First-principles data

Formula, System, Method, Remark, Ratio of free-electron concentration to dopant concentration
Zn2SnO4 (P4122) with In on 6.25% of the Zn sites (1.5×10²¹ cm⁻³), "periodic array of neutral dopants, site beside 6 O, at the undoped r2SCAN lattice, site symmetry 2, no spin-orbit coupling", HSE06 on r²SCAN geometries, "not checked against measurements; another form is close in energy, and other methods may prefer it", 1